First-principles data

r2SCAN run on Sr7LaGe2V6O24 (R-3m) finished: V/N = 11.3 Å^3/atom
r2SCAN run on Bi2Pb2Pd5CoSe4 (No. 5) finished: V/N = 22.0 Å^3/atom
r2SCAN run on MnMoTi2 (No. 225) finished: V/N = 15.5 Å^3/atom
r2SCAN+rVV10 run on Ge2Te (R-3m) finished: V/N = 26.0 Å^3/atom
r2SCAN+rVV10 run on Hf2WO7 (P21) finished: V/N = 12.0 Å^3/atom
r2SCAN run on NiCrSi2 (No. 58) finished: V/N = 12.2 Å^3/atom
r2SCAN run on Bi2Ba2OSe4 (No. 12) finished: V/N = 30.1 Å^3/atom
r2SCAN run on In2Mg2SrN4 (No. 164) finished: V/N = 14.7 Å^3/atom
r2SCAN+rVV10 run on KMn4As3 (P4/mmm) finished: V/N = 24.0 Å^3/atom
r2SCAN run on TiGa2BaO6 (No. 162) finished: V/N = 14.4 Å^3/atom
r2SCAN+rVV10 run on ordered Hf0.2Ti0.8Se2 (No. 164) finished: V/N = 22.7 Å^3/atom
r2SCAN run on TiHf5Th10O32 (No. 3) finished: V/N = 13.8 Å^3/atom
r2SCAN+rVV10 run on Sn2YS3Cl (No. 8) finished: V/N = 26.7 Å^3/atom
r2SCAN+rVV10 run on RhMnBiSe4 (No. 74) finished: V/N = 24.1 Å^3/atom
r2SCAN run on MnCoRu4Sn2 (P4/mmm) finished: V/N = 14.9 Å^3/atom
r2SCAN run on Fe5LaP3 (No. 63) finished: V/N = 14.4 Å^3/atom